With r2SCAN+rVV10, we obtain for a single lead adatom on the (111) surface of TiN with a full monolayer of oxygen where the next nitrogen layer would be (remark: an idealized termination) a shortest interatomic distance to O at the equilibrium adsorption site (lowest in energy) of 2.30 Å, a vertical distance above the outermost atom of the clean surface, at the minimum-energy site of 1.72 Å, a q_Bader at the most stable adsorption site of 1.35 e and an abs(μ_spin) on the adatom (Hirshfeld, lowest site) of 0.00 μB.

Calculations on one adsorbed H atom on the bare (110) surface of RuO2 with rev-vdW-DF2 yield a shortest interatomic distance to O at the equilibrium adsorption site (lowest in energy) of 0.97 Å, a vertical distance above the outermost atom of the clean surface, at the minimum-energy site of 0.98 Å, a q_Bader at the most stable adsorption site of 0.55 e and an abs(μ_spin) on the adatom (Hirshfeld, lowest site) of 0.00 μB.